{"compound": "Sc6ZrSn", "space_group": "P4/mmm", "method": "r2SCAN", "interband ε2 (3 eV)": 11, "interband ε2 (5 eV)": 6.2}
{"compound": "W5Si3", "space_group": "I4/mcm", "method": "r2SCAN", "interband ε2 (0.5 eV)": 77, "interband ε2 (0.75 eV)": 68, "interband ε2 (1 eV)": 62, "interband ε2 (1.25 eV)": 43, "interband ε2 (1.5 eV)": 34, "interband ε2 (2 eV)": 22}
{"compound": "HfNi2Pt", "space_group": "P4/mmm", "method": "r2SCAN", "interband ε2 (3 eV)": 27, "interband ε2 (5 eV)": 8.0}
{"compound": "Ti2Ni9Sn", "space_group": "P4/mmm", "method": "r2SCAN", "interband ε2 (3 eV)": 18, "interband ε2 (5 eV)": 7.0}
{"compound": "Sb", "space_group": "I4_1/amd", "method": "r2SCAN+rVV10", "interband ε2 (0.5 eV)": 47, "interband ε2 (0.75 eV)": 53, "interband ε2 (1 eV)": 30, "interband ε2 (1.25 eV)": 21, "interband ε2 (1.5 eV)": 21, "interband ε2 (2 eV)": 11}
{"compound": "TiV3Mo4", "space_group": "P4/mmm", "method": "r2SCAN", "interband ε2 (3 eV)": 22, "interband ε2 (5 eV)": 15}
{"compound": "Pd4Cu3In", "space_group": "P4/mmm", "method": "r2SCAN", "interband ε2 (0.5 eV)": 39, "interband ε2 (0.75 eV)": 27, "interband ε2 (1 eV)": 29, "interband ε2 (1.25 eV)": 26, "interband ε2 (1.5 eV)": 23, "interband ε2 (2 eV)": 17}
{"compound": "anti-ThCr2Si2-type Ce2BiO2", "space_group": "I4/mmm", "method": "r2SCAN", "interband ε2 (0.5 eV)": 6.3, "interband ε2 (0.75 eV)": 5.5, "interband ε2 (1 eV)": 5.4, "interband ε2 (1.25 eV)": 4.8, "interband ε2 (1.5 eV)": 5.2, "interband ε2 (2 eV)": 4.7}
{"compound": "La2FeN2", "space_group": "I4/mmm", "method": "r2SCAN", "interband ε2 (3 eV)": 6.9, "interband ε2 (5 eV)": 6.5}
{"compound": "ScRuP", "space_group": "Pnma", "method": "r2SCAN", "interband ε2 (0.5 eV)": 17, "interband ε2 (0.75 eV)": 23, "interband ε2 (1 eV)": 32, "interband ε2 (1.25 eV)": 23, "interband ε2 (1.5 eV)": 25, "interband ε2 (2 eV)": 20}
{"compound": "VSeS", "space_group": "R-3m", "method": "r2SCAN+rVV10", "interband ε2 (0.5 eV)": 20, "interband ε2 (0.75 eV)": 17, "interband ε2 (1 eV)": 23, "interband ε2 (1.25 eV)": 18, "interband ε2 (1.5 eV)": 13, "interband ε2 (2 eV)": 14}
{"compound": "Na4AuSn", "space_group": "Fmmm", "method": "r2SCAN", "interband ε2 (3 eV)": 7.1, "interband ε2 (5 eV)": 3.0}